Q: What does r2SCAN+rVV10 give for a Si atom (in C6H18ClSb2Si2; bonded to 3 C and Sb; one of 2 alike) of the adsorbed product of the step O-SbCl2* + Sb(SiMe3)3 → O-SbCl(Sb(SiMe3)2)* + SiMe3Cl (earlier: SbCl3 binds at O-H and loses Cl as HCl) on silanol-terminated SiO2 (α-cristobalite, (101) face) with 4.9 single ≡Si–OH sites per nm² (adsorbed at a surface density of 0.61 × 10¹⁴ per cm²) (remark: the product may have lower forms)?
A: The minimum Si–C bond length is 1.86 Å, the longest Si–C bond length is 1.87 Å, the silicon–antimony bond length is 2.59 Å and the z coordinate relative to the highest non-hydrogen atom of the slab without adsorbate is 2.7 Å.

Task: estimate the r2SCAN+rVV10 result for a Si atom (in C2H6Si; bonded to 2 C, and to 3 Rh of the surface) of the adsorbed product of the step SiMe3* → SiMe2* + Me* (earlier: SiMe3(NMe2) dissociates at its bond to NMe2) on adsorbate-free Rh(111) (adsorbed at a surface density of 1.01 × 10¹⁴ per cm²) (remark: the product may have lower forms).
Answer: minimum Si–C bond length 1.89 Å, longest Si–C bond length 1.90 Å, closest Si–Rh contact distance to the surface 2.32 Å, largest Si(adsorbate)–Rh(surface) bond distance 2.81 Å and z coordinate relative to the highest non-hydrogen atom of the slab without adsorbate 1.9 Å